Computed values

When an O atom (bonded to 3 In and 1 Ga; 2.65 Å from the defect) at interstitial H (charge -1; as H on metal; nearest metals In at 1.8 Å, Ga at 2.3 Å, Ga at 2.5 Å, In at 3.0 Å and In at 3.1 Å) in amorphous In-Ga oxide (In:Ga = 1:2) is calculated with LAK on r²SCAN geometries (remark: such values missed their lab check; a learned potential made the glass; usually not the lowest form at this charge; the sign means little, as η is near 1), the ¹⁷O quadrupole coupling C_Q (eQV_zz/h) is -2.39 MHz.

When a C atom (in C6H7; bonded to 3 H and C) of reacted Pt(MeCp)Me3 (split into C2H6Pt (on Ni and Si), C6H7 (on Ni and Si) and CH3 (on Si)) on clean NiSi(010) (Pnma setting, b the shortest axis) (θ = 0.89 nm⁻²) is calculated with RPBE ΔSCF on r²SCAN+rVV10 geometries (remark: its lab check passed, but had no case like this; the thin slab distorts; the surface is metastable, as it has a lower form; other products may be lower), the BE(C 1s) relative to the Fermi edge with single-line experimental calibration is 284.95 eV.

When the S_i defect in tantalum (Ta) [No. 229] (S2 partial pressure of 1 bar, provided no compound precipitates) is calculated with r2SCAN (remark: not checked against measurements; beyond the dilute limit, so only a formal value), the log₁₀ solubility of S (S/host atomic ratio) at 100 °C is 8.7, the log₁₀ solubility of S (S/host atomic ratio) at 400 °C is 2.7 and the log₁₀ solubility of S (S/host atomic ratio) at 800 °C is -0.1.

When the Se_O defect in bixbyite indium oxide (overall spin moment 0 μB when the defect charge is +6, 1 μB when it is +5) is calculated with HISS (remark: it has rearranged away from the named sites; one charge is never the lowest (negative U); an unsure charge correction; one vibration describes it poorly; such values missed their lab check), the Huang-Rhys parameter for charge state +6, from the relaxed geometry of charge state +5 is 51, the effective phonon energy ħΩ in charge state +6, along the +6/+5 configuration coordinate is 57 meV and the effective phonon energy ħΩ in charge state +5, along the +6/+5 configuration coordinate is 31 meV.

We ran PBEsol on rescaled r²SCAN geometries on cleavage through a sheet of Ta on Ru sites in the (0001) plane of Ru [P63/mmc] (7.9 Ta per nm² or 1 per 2 primitive cells of the plane, neutral cell, cut between atomic planes 2.13 Å apart) (remark: not checked against measurements) and found that its change in work of separation per Ta solute atom vs. the undoped crystal, without surface relaxation is -0.16 eV, its maximum traction under rigid separation (estimated at the r2SCAN peak-traction opening) is 39.9 GPa and its relative shift of the maximum traction from the pure-crystal value, estimated at the opening of maximum traction in r2SCAN is -5.1 %.

We ran r²SCAN+rVV10 on a gain peak (mostly the C-H stretch of CH3 bonded to N; the higher in wavenumber of 2 such) in the infrared difference spectrum (after less before, reacting groups only, field normal to the surface, 20 cm-1 line width) of the step SiMe2(NMe2)2 → SiMe2(NMe2)* + NMe2* on adsorbate-free (0001) surface of the α polymorph of Al2O3 (lateral cell size 1.4 nm²) (remark: such values missed their lab check in r2SCAN+rVV10; other bonds also changed, which the equation doesn't show; the product may have lower forms) and found that its band position (harmonic approximation) is 3050 1/cm.

We ran LAK on r²SCAN geometries on a Zn atom (bonded to 5 O; to 4 O without the defect; 3.10 Å from the defect) at interstitial H (charge +1; as a hydroxyl; nearest metals Ga at 2.4 Å, In at 2.7 Å, Ga at 3.0 Å, Zn at 3.1 Å and Ga at 3.4 Å) in amorphous 1:4:1 indium-gallium-zinc oxide (remark: such values missed their lab check; a learned potential made the glass; the sign means little, as η is near 1) and found that its ⁶⁷Zn quadrupolar coupling constant C_Q is 29.7 MHz.

When the reaction Hf(MeCp)2(NH)* → Hf(MeCp)2* + NH* on Hf/N-terminated HfN(100) is calculated with optB88-vdW//rev-vdW-DF2 (remark: this method puts whole depositions too far uphill; an adsorbate's ring lies on the surface, and has nearly left its metal), the reaction energy for separately adsorbed reactants and products is 1.68 eV.